DFT results

Within r²SCAN, tetragonal RuFe (P4/mmm, No. 123) (remark: doubtful: it includes the strain energy of another functional's geometry) is found to have a mixing energy relative to Ru and Fe in the Fm3̄m structure of 53.45 meV/atom.